crystal	theory	remark	result
TeO₃(011̄2)/polar orthorhombic ZrO₂(100) heterointerface	r2SCAN+rVV10 with HSE06 band edges	-	valence offset (film less substrate) -1.44 eV; conduction offset (film less substrate) -3.80 eV
RuGa₂(111)/Cu₂CdSiTe₄(103) heterointerface	r2SCAN+rVV10 with HSE06 band edges	-	valence offset (film less substrate) 0.83 eV; conduction offset (film less substrate) 0.28 eV
ZnSnSb₂(110)/cubic CdSe(110) heterointerface	HSE06	not checked against measurements	valence offset (film less substrate) 1.50 eV; conduction offset (film less substrate) 0.48 eV
Cu₂HgGeS₄(001)/SrBi₂Ta₂O₉(100) heterointerface	r2SCAN+rVV10 with HSE06 band edges	-	valence offset (film less substrate) 3.06 eV; conduction offset (film less substrate) 0.41 eV
ZnSe₂(100)/FeF₂(001) heterointerface	r2SCAN+rVV10 with HSE06 band edges	-	valence offset (film less substrate) 0.81 eV; conduction offset (film less substrate) -1.25 eV
KLuS₂(0001)/Ta₃N₅(001) heterointerface	r2SCAN+rVV10 with HSE06 band edges	-	valence offset (film less substrate) 0.11 eV; conduction offset (film less substrate) 1.16 eV
P-4m2 InGaAs2(100) [zincblende (110)] on Fd-3m Ge(110)	r2SCAN+rVV10 with dielectric-dependent hybrid r2SCAN band edges	not checked against measurements	valence offset (film less substrate) -0.46 eV; conduction offset (film less substrate) -0.49 eV
Pnma GeS(001) on P-4m2 HgCdTe2(112) [zincblende (110)]	r2SCAN+rVV10 with HSE06 band edges	-	valence offset (film less substrate) 0.28 eV; conduction offset (film less substrate) 1.53 eV
P4/nmm AgLaOS(001) on Pnma SrZrO3(010)	r2SCAN+rVV10 with HSE06 band edges	-	valence offset (film less substrate) 1.64 eV; conduction offset (film less substrate) -1.27 eV
GaP(110)/ZnSe(110) heterointerface	r2SCAN+rVV10 with HSE06 band edges	-	valence offset (film less substrate) 0.40 eV
LaCuOS(102)/AlP(100) heterointerface	r2SCAN+rVV10 with HSE06 band edges	-	valence offset (film less substrate) 0.05 eV; conduction offset (film less substrate) 0.64 eV
Nd₂O₂Se(011̄1)/Cu₂CdSiS₄(010) heterointerface	r2SCAN+rVV10 with HSE06 band edges	4f levels left out	valence offset (film less substrate) 0.48 eV; conduction offset (film less substrate) 1.10 eV
Gd₃NbO₇(100)/Ca₂Ta₂O₇(110) heterointerface	r2SCAN+rVV10 with HSE06 band edges	4f levels left out	valence offset (film less substrate) -1.21 eV; conduction offset (film less substrate) -0.66 eV
LaSF(001)/Sb₂S₃(100) heterointerface	r2SCAN+rVV10 with HSE06 band edges	-	valence offset (film less substrate) -0.98 eV; conduction offset (film less substrate) -0.41 eV
Fd-3m Si(100) on Fm-3m MgO(100)	r2SCAN+rVV10 with HSE06 band edges	-	valence offset (film less substrate) 3.17 eV; conduction offset (film less substrate) -2.41 eV
CaCd₂P₂(0001)/SnSe₂(0001) heterointerface	r2SCAN+rVV10 with HSE06 band edges	-	valence offset (film less substrate) 0.87 eV; conduction offset (film less substrate) 1.22 eV
Ba₂ZnSb₂(110)/SrF₂(111) heterointerface	r2SCAN+rVV10 with HSE06 band edges	-	valence offset (film less substrate) 6.90 eV; conduction offset (film less substrate) -1.56 eV
cubic HfO₂(110)/Lu₂Ti₂O₇(110) heterointerface	r2SCAN+rVV10 with HSE06 band edges	-	valence offset (film less substrate) 0.54 eV; conduction offset (film less substrate) 1.70 eV
Fd-3m Ge(100) on P4mm PbTiO3(100)	r2SCAN+rVV10 with HSE06 band edges	-	valence offset (film less substrate) 2.38 eV; conduction offset (film less substrate) 0.19 eV
AlInP₂(112) [zincblende (110)]/AlGaAs₂(112) [zincblende (110)] heterointerface, lattice match 2	r2SCAN+rVV10	not checked against measurements	valence offset (film less substrate) -0.36 eV; conduction offset (film less substrate) 0.07 eV
R-3m SrNiF6(10-10) on Pnma CuSbS2(001)	r2SCAN+rVV10 with HSE06 band edges	-	valence offset (film less substrate) -2.80 eV; conduction offset (film less substrate) -0.60 eV
P-3m1 Ge2Sb2Te5(0001) on R-3c TeO3(01-12)	r2SCAN+rVV10 with HSE06 band edges	-	valence offset (film less substrate) 2.42 eV; conduction offset (film less substrate) -0.39 eV
hexagonal ZnS(0001)A [4H polytype]/TeO₂(110) heterointerface	r2SCAN+rVV10 with HSE06 band edges	-	valence offset (film less substrate) -0.40 eV; conduction offset (film less substrate) -1.08 eV
cubic HfO₂(111)/NbBO₄(100) heterointerface	r2SCAN+rVV10 with HSE06 band edges	-	valence offset (film less substrate) 0.26 eV; conduction offset (film less substrate) 1.38 eV
ScAlN₂(100) [wurtzite (11-20)]/CdTe(110) heterointerface	r2SCAN+rVV10 with HSE06 band edges	-	valence offset (film less substrate) -0.26 eV; conduction offset (film less substrate) 2.66 eV
K₂O(110)/BP(110) heterointerface	r2SCAN+rVV10 with HSE06 band edges	-	valence offset (film less substrate) -2.05 eV; conduction offset (film less substrate) -0.78 eV
Cmc21 Zn2PN3(100) on P42/nmc HfO2(100)	r2SCAN+rVV10 with HSE06 band edges	-	valence offset (film less substrate) 1.65 eV; conduction offset (film less substrate) -0.44 eV
CdSiAs₂(110)/MgGeAs₂(110) heterointerface	r2SCAN+rVV10	not checked against measurements	valence offset (film less substrate) 0.10 eV; conduction offset (film less substrate) 0.00 eV
hexagonal ZnS(101̄0) [4H polytype]/Bi₂O₂Se(101) heterointerface	r2SCAN+rVV10 with HSE06 band edges	-	valence offset (film less substrate) -1.00 eV
Pnma NdScO3(100) on Pnma SrTa2O6(100)	r2SCAN+rVV10 with HSE06 band edges	4f levels left out	valence offset (film less substrate) 0.43 eV; conduction offset (film less substrate) 1.75 eV
P41212 TeO2(101) on I41/amd ZrSiO4(110)	r2SCAN+rVV10 with HSE06 band edges	-	valence offset (film less substrate) 1.44 eV; conduction offset (film less substrate) -0.92 eV
LaTaO₄(100)/P(010) heterointerface	r2SCAN+rVV10 with HSE06 band edges	-	valence offset (film less substrate) -2.62 eV; conduction offset (film less substrate) 1.98 eV